First-principles data

[GGA-PBEsol] PdCoGeSi [Pm]: theoretical density = 8.121 g/cc, average distance from each atom to its closest neighbor = 2.345 angstrom, cell length a = 5.455 angstrom, b = 3.293 angstrom, lattice constant c = 6.057 angstrom, lattice parameter β (conventional cell) = 90.19 degrees
[GGA-PBE] ordered MgS₀.₅Se₀.₂₅Te₀.₂₅ [Pm]: theoretical density = 2.882 g/cc, average distance from each atom to its closest neighbor = 2.523 angstrom, cell length a = 6.807 angstrom, b = 4.241 angstrom, lattice constant c = 7.343 angstrom, lattice parameter β (conventional cell) = 90.14 degrees
[GGA-PBEsol] ordered CsSn₀.₅Ge₀.₅I₂Br [Pmmm], 1 + 1 superlattice: theoretical density = 4.663 g/cc, average distance from each atom to its closest neighbor = 3.125 angstrom, cell length a = 5.616 angstrom, b = 8.045 angstrom, lattice constant c = 8.864 angstrom, Ge–neighbour distance averaged over the 6 closest atoms = 2.937 angstrom
[GGA-PBE] ScLuO3 [P3m1]: theoretical density = 7.404 g/cc, average distance from each atom to its closest neighbor = 2.159 angstrom, cell length a = 3.484 angstrom, lattice constant c = 5.715 angstrom, Sc–neighbour distance averaged over the 7 closest atoms = 2.270 angstrom